DFT results

film of tetragonal ZrAl$_{3}$(101) on hexagonal Ru(10$\bar{1}$0), fit 4
functional: r2SCAN+rVV10
work of separation (WoS): 4.53 J/m^2
shortest interatomic distance across the interface: 2.30 angstrom
Φ(ZrAl$_{3}$) − Φ(Ru): -0.525 eV